DFT results

| Formula | Case | Theory | Largest F-Hf-N angle [degrees] |
|---|---|---|---|
| gaseous HfF4(py) | name: tetrafluoro(pyridine)hafnium | ωB97X-D3(BJ) | 177 |